| crystal | symmetry | functional | cell volume per atom [Å³ per atom] |
|---|---|---|---|
| Pb2SnTaO6 | P4/mmm | PBEsol | 14 |